{"formula": "CoPdNiSi6", "sg": "Imm2", "case": "+0.8% uniaxial strain along [010]", "xc": "DFT-PBEsol", "density of electronic states g(E) within roughly 0.2 eV on either side of the Fermi level [states/eV per atom]": 0.177, "strain energy Es [meV atom⁻¹]": 0.251, "σ (uniaxial, tension positive) [GPa]": 0.786}
{"formula": "tungsten molybdenum sulfide (WMoS4)", "sg": "R3m", "case": "+0.75% biaxial strain in the (0001) plane", "xc": "PBE+D3(BJ)", "average volume per atom [A^3/atom]": 17.5}
{"formula": "VSSe", "case": "sheet", "xc": "DFT-PBE", "magnetization M [Bohr magnetons per atom]": 0.30}
{"formula": "In5GaN6", "sg": "P3m1", "xc": "B3LYP", "calculated bandgap [eV]": 1.14}
{"formula": "ZnSiN2", "sg": "P3m1", "xc": "revPBE", "average volume per atom [A^3/atom]": 11.0}
{"formula": "AlB2-type VB2", "sg": "P6/mmm", "case": "+1.6% uniaxial strain along [1-100]", "xc": "DFT-r2SCAN", "remark": "without LO-TO splitting", "highest Γ-point phonon frequency [cm⁻¹]": 917}
{"formula": "mercury zinc telluride (HgZnTe2)", "sg": "P63mc", "xc": "DFT-PBE", "remark": "doubtful", "polycrystalline shear modulus in the Voigt-Reuss-Hill approximation [GPa]": 14.70, "E_VRH [GPa]": 39.00, "elastic modulus C11 [GPa]": 55.57, "elastic modulus C12 [GPa]": 31.34, "elastic modulus C13 [GPa]": 23.09, "elastic modulus C33 [GPa]": 72.10}
{"formula": "indium gallium selenide (InGaSe2)", "sg": "R3m", "case": "+2% biaxial strain in the (0001) plane, other dimensions held", "xc": "DFT (LDA)", "strain energy Es [meV atom⁻¹]": 6.724, "average in-plane stress (tensile positive) [GPa]": 1.986}
{"formula": "V-Rh-Sn compound VRh2Sn", "sg": "I4/mmm", "case": "-0.5% biaxial strain in the (001) plane", "xc": "SCAN", "calculated bandgap [eV]": 0.00}
{"formula": "HfSi2C3", "sg": "P63mc", "xc": "GLLB-SC", "calculated lowest direct bandgap [eV]": 2.046}
{"formula": "copper indium oxide (CuInO2)", "sg": "P4mm", "case": "at 6 GPa", "xc": "DFT-r2SCAN", "density of electronic states g(E) within roughly 0.2 eV on either side of the Fermi level [states/eV per atom]": 0.262, "average electron speed at the Fermi level [10⁵ m/s]": 6.138}
{"formula": "WSi2", "sg": "P4/mmm", "xc": "PET-OMat-S (machine-learned potential)", "lowest optical phonon frequency at Γ (imaginary shown as negative) [cm⁻¹]": 200.0}
{"formula": "Co3Ni3P2As4", "sg": "Cm", "xc": "DFT-PBE", "density of electronic states g(E) within roughly 0.4 eV on either side of the Fermi level [states/eV per atom]": 0.466}
{"formula": "copper tin oxide (CuSnO2)", "case": "isolated sheet, +1.5% biaxial strain in its plane", "xc": "PET-OMAD-S (machine-learned potential)", "strain energy Es [meV atom⁻¹]": 5.170, "mean in-plane stress (σxx + σyy)/2 (negative in compression) [N/m]": 1.484}
{"formula": "hafnium zirconium selenide (HfZr3Se8)", "sg": "R-3m", "xc": "DFT-PBE", "average volume per atom [A^3/atom]": 22.4}
{"formula": "lanthanum aluminum tantalum sulfide (LaAlTa2S8)", "sg": "C2", "xc": "DFT-PBE", "average volume per atom [A^3/atom]": 23.4}